An O atom (bonded to 1 Si at 1.67 Å, 1 Al at 1.95 Å and 1 Ga at 2.20 Å; 0.8 Å into the amorphous SiO2 from the interface at the metal face (0001) of Al0.25Ga0.75N) in a stack of SiO<sub>2</sub>/Al<sub>0.25</sub>Ga<sub>0.75</sub>N stack with interfaces on the polar Al<sub>0.25</sub>Ga<sub>0.75</sub>N faces was studied in HSE06 ΔSCF (remark: atoms' shifts narrowly missed their lab check; one small model of the interface), where its oxygen 1s binding energy minus its average over the interior of the amorphous SiO<sub>2</sub> layer equals -0.20 eV.